Simulation summary

According to transition-state theory on HSE06-D3(BJ)//r2SCAN+rVV10, the ligand transfer O* + SO2Cl2 → O-SO2Cl* + Cl*, which hands Cl to a top Al atom (originally bonded to 3 O) on bare a-Al₂O₃ (surface area of 1.11 nm² per cell) (remark: not checked against measurements; a higher saddle may lie on the way; one patch of a glass that a learned potential made) has a log10 r (r in s⁻¹ per free site) from the gas phase at 1 Torr, 150 °C of 2.3, a log10 r (r in s⁻¹ per free site) from the gas phase at 1 Torr, 250 °C of 2.0, a log10 r (r in s⁻¹ per free site) from the gas phase at 1 Torr, 350 °C of 1.8, a log10(k/s⁻¹) from the adsorbed state at 150 °C of 3.9, a log10(k/s⁻¹) from the adsorbed state at 250 °C of 5.8 and a log10(k/s⁻¹) from the adsorbed state at 350 °C of 7.2.
According to transition-state theory on ωB97M-V//r2SCAN+rVV10, bis(dimethylamino)dimethylsilane adsorbed on amorphous TiO2 with 4.1 OH per nm² (1.46 nm² cell, gas at 10 Pa) (remark: not checked against measurements; one patch of a glass that a learned potential made) has a log₁₀ of the equilibrium fractional surface coverage of the undissociated molecule at 250 °C, reactions excluded of -4.7.
According to DD-r2SCAN, interstitial H in zinc-blende InP (F-43m) (net spin 1 μB at charge 0 and 0 μB at charge -1, in a metastable form at charge 0) (remark: one charge is never the lowest (negative U); such values missed their lab check) has a vertical PL energy, conduction band electron captured by the defect at q = 0 of 0.40 eV, a Franck-Condon photoionization energy for electron release from charge -1 of 1.34 eV, a photon energy of vertical emission on hole capture at charge -1, if radiative of 0.13 eV and a vertical photoionization energy for hole emission from charge state 0 of 1.08 eV.
According to r2SCAN+rVV10, the reaction In* + PMe3(g) → In(PMe3)* at a top In atom (originally bonded to 6 F) on (011̄2) InF₃ surface (surface area of 1.17 nm² per cell) (remark: not checked against measurements) has a ligand uptake energy (negative = exothermic) of -1.63 eV.
According to ωB97M-V//ωB97X-D3(BJ), gaseous FeCp(CO) (name: carbonyl(cyclopentadienyl)iron) (remark: spin-contaminated) has an energy of the optimised anion relative to the vertically formed anion of -0.22 eV.
At the binary-encounter-Bethe (BEB) theory on Hartree-Fock orbitals with an ωB97M-V threshold level, gaseous RuCl2 (name: ruthenium dichloride) (remark: not checked against measurements; Hartree-Fock's electronic state may differ from DFT's) shows a Maxwell-averaged electron ionisation rate coefficient ⟨σv⟩ at Te = 2 eV of 2.2e-16 m³/s, a Maxwell-averaged electron ionisation rate coefficient ⟨σv⟩ at Te = 3 eV of 2.1e-15 m³/s, a Maxwell-averaged electron ionisation rate coefficient ⟨σv⟩ at Te = 5 eV of 1.5e-14 m³/s and a Maxwell-averaged electron ionisation rate coefficient ⟨σv⟩ at Te = 10 eV of 7.7e-14 m³/s.
According to PBEsol, the band of the N-C stretch of CH3 bonded to N (mixed with the skeletal bend at Hf bonded to three N and O; N-C stretch of CH2 bonded to C and N; the higher in wavenumber of 2 such; 2 modes per cell) at the reacting site before the step O-H* + O-Hf(NEtMe)3* → (O)2Hf(NEtMe)2* + HNEtMe (earlier: Hf(NEtMe)4 binds at O-H and loses NEtMe as HNEtMe) on amorphous SiO₂ with 4.1 OH/nm² (in-plane cell area of 1.5 nm²) (remark: such values missed their lab check in r2SCAN+rVV10; one small patch, and a learned potential made the glass) has a harmonic band position averaged over modes with intensities as weights of 1131 cm-1.
At the B3LYP-D4/C-PCM level, the aqueous oxidation of the Ge-Ge bond of Ge(GeH3)(SiH3)(OH)-GeH3 (a cluster model of SiGe) by peracetic acid (oxidation in a single elementary step, 1 molar etchant, 3 more waters included explicitly) (remark: this method missed its lab check; B3LYP-D4 and ωB97M-V disagree, so the saddle may be misplaced; ωB97M-V's barriers for Ge and SiGe are far above those from measured etch rates) shows a ΔG at 25 °C from the lower to the upper of the two points defining the ωB97M-V barrier of 99.7 kJ/mol.
At the PBE0-D3(BJ)/SMD//B3LYP-D4 with 12 explicit outer waters level, the aqueous deprotonation step [TaF₄(OH)₂]⁻ → [TaOF₄(OH)]²⁻ + H⁺ (remark: the same calculation in ωB97M-V/SMD missed its lab check; the method's mean absolute error on like measurements is 2.2 log units) shows a dissociation constant (pKa, 25 °C) of 5.0.
At the HSE06 (relaxed in HSE06) level, an O vacancy holding two H in amorphous In-Ga-Zn oxide (In:Ga:Zn = 1:3:2) (mean over sites) (remark: a learned potential made the glass; not checked against measurements; the RPA puts such levels lower in energy) shows a transition level (0/2+) below Ec of -0.32 eV and a thermodynamic transition level ε(+2/0) measured downwards from the CBM, after any downhill hop in each charge state of -0.16 eV.
According to DD-RSH-CAM + a hydrogenic model with r2SCAN's band mass, the point defect Ge_{Sb} in AlSb (remark: spin-orbit coupling matters here, and is left out; this method missed its lab check) has an acceptor level (1−/0) above Ev of 0.06 eV and an acceptor level (1−/0) below Ec of 1.74 eV.
At the B3LYP-D4/C-PCM level, the third transition state in the aqueous cleavage of the Si-Si bond of Si(SiH3)F2-SiH3 (a cluster model of silicon) by F⁻ (3 further explicit waters, etchant at 1 mol/L, associative path; at this point: Si-O forms and H transfer) shows a distance between the central Si and the leaving Si of 4.568 Å, an imaginary frequency (absolute value) of 119 cm-1, a d(Si–O) of the forming bond of 2.236 Å and an attack angle relative to the bond to the leaving group of 42 degrees.
At the scalar-relativistic PBE0 level, the isolated neutral B–Br diatomic system (collision treated classically, repulsive wall only, lowest state found, as a function of relative translational energy) (remark: not checked against measurements) shows an elastic momentum-transfer cross section Qm at 100 eV of 2.36 Å², an elastic momentum-transfer cross section Qm at 300 eV of 1.25 Å², an elastic momentum-transfer cross section Qm at 1000 eV of 0.551 Å² and an elastic momentum-transfer cross section Qm at 3000 eV of 0.221 Å².
According to HSE06 on r2SCAN+rVV10 geometries, a free-standing (101) film of 3 cation layers cut from tetragonal (P42/nmc) Hf0.5Zr0.5O2 (indexed on a 3.6 × 3.6 × 5.2 Å cell, Hf and Zr in alternate planes, with 4 H2O taken up on each face per 45 Å² cell) (remark: the same calculation in r2SCAN+rVV10 missed its lab check; it may have no barrier to the lower form; only metastable) has an E_surf (mean of both faces, relative to the crystal and free H2O at 0 K) of -0.2 J/m² and a total-energy change on adsorption per H₂O added to the pristine slab (negative if stabilizing) of -0.958 eV.
According to harmonic transition-state theory on r2SCAN+rVV10//rev-vdW-DF2, SiClI₃* → SiI₃* + Cl* on Co/Si-terminated CoSi(100) (remark: the same calculation in rev-vdW-DF2 missed its lab check on barriers; an adsorbate has partly split; the slab's lower magnetic state isn't used) has a log10(kf/s⁻¹) at 200 °C of -0.3, a log10(kf/s⁻¹) at 300 °C of 2.0 and a log10(kf/s⁻¹) at 400 °C of 3.5.
According to r2SCAN-D4//ωB97X-D3(BJ), gaseous WCp(CO)⁺ (triplet, cation of: carbonyl(cyclopentadienyl)tungsten) has a quintet-state electronic energy with respect to the triplet state of 0.33 eV.
At the r2SCAN + T-matrix level, the point defect Ti_{Si} in beta-Si₃N₄ (charge state q = 0) (remark: not checked against measurements; this method makes the pure crystal's conductivity far too high) shows a resonant frequency of phonon–defect scattering of 5.4 THz.
At the rev-vdW-DF2//r2SCAN+rVV10 level, the reaction HfCp(NMe2)3 → C11H22HfN3* + H* (by C-H scission; HfCp(NMe2)3 = (cyclopentadienyl)tris(dimethylamido)hafnium) at a full inhibitor layer of pivalic acid (bound by tBuCOOH → C5H9O2* + ½ H2; 3.4 per nm²) on bare Cu(111) (1.48 nm² cell) (remark: not checked against measurements; an unconfirmed saddle; the inhibitors move aside, over an unknown barrier) shows a transition-state energy relative to the separated reactants of 1.25 eV, an activation barrier from the adsorbed state of 1.82 eV and a TS energy on the inhibited surface relative to that on the uninhibited surface, each at its best site of 1.59 eV.
At the r2SCAN-D4/SMD//B3LYP-D4 level, the aqueous cleavage of the Si-N bond of Si(NH2)3-NHSiH3 (a cluster model of silicon nitride) by OH⁻ with N(CH3)4⁺ (3 further explicit waters, etchant at 1 mol/L, its parts already together, associative path) (remark: this method missed its lab check) shows a reactant-complex free energy at 25 °C, referenced to the free reactants of 21.3 kJ/mol, a Gibbs free energy of the first transition state (Si-O bond formation) relative to the separated reactants at 25 °C of 69.3 kJ/mol, a ΔG(INT1, adduct) at 25 °C relative to separated reactants of 30.0 kJ/mol, a G_rel of the 2nd TS (H transfer, 25 °C, reference: reactants at infinite separation) of 24.5 kJ/mol, a G_rel of intermediate 2 (adduct, 25 °C, reference: reactants at infinite separation) of 12.6 kJ/mol and a Gibbs free energy change for forming the third intermediate (adduct) from the isolated reactants at 25 °C of 54.3 kJ/mol.
At the rev-vdW-DF2 level, MoN(PF₃) bound to the (001) face of β-Mo₂N terminated by both molybdenum and nitrogen shows a net Bader charge of the adsorbate of -0.79 e, an adsorbate-induced work function change, one adsorbate per 1.08 nm² of 0.44 eV and a highest-frequency harmonic mode of the adsorbate of 794 cm-1.
According to ωB97M-V//ωB97X-D3(BJ), the gas-phase dissociative ionization e⁻ + AlH2Me → AlH2⁺ + CH3 + 2 e⁻ (remark: not checked against measurements) has an Eth (thermochemical, 0 K) of 10.56 eV.
At the r2SCAN with HSE06 band edges level, the point defect Hf_{Al} in CuAu-ordered GaAlAs₂ (No. 115) (alloy with an ordered atomic arrangement) (remark: this method missed its lab check on levels) shows a zero-phonon line energy E_ZPL for capture of a hole by the defect with charge 0 of 1.44 eV, a relaxation energy E_rel (hole capture, initial charge 0) of 0.09 eV and a FWHM at 300 K of the luminescence from hole capture by a centre of charge 0 of 0.16 eV.
According to rev-vdW-DF2//r2SCAN+rVV10, the etch step *ReO3 + *F → ReO3F(g) (the Re is an adatom, and takes F from the terrace) on Re(0001) with 3.8 F per nm² on its terrace (1.05 nm² cell) (remark: not checked against measurements) has a reaction energy including product desorption of 2.98 eV, a reaction energy to the most stable adsorbed product state found of 0.32 eV and a negative of the adsorption energy of the gaseous product in its most stable adsorbed form found of 2.66 eV.
At the r2SCAN level, interstitial N at the metastable form of the coincidence interface of C54 TiSi2(001) with N-terminated TiN(111) (area per solute 1.38 nm², commensurate at 7:19 surface cells, twist angle of 4.2°, in-plane strains of -3.1% and -3.6% in TiN, lattice axes labelled a < b < c) (remark: not checked against measurements; an idealized interface, with no sites tried inside the TiN; the clean interface may be only metastable; the fracture surfaces are metastable; the host has moments that may be an artifact; the conductor would break within itself first) shows an E_seg,FS (interstitial site in bulk TiSi₂, solute on the TiN fracture surface, negative if favourable) of -0.40 eV.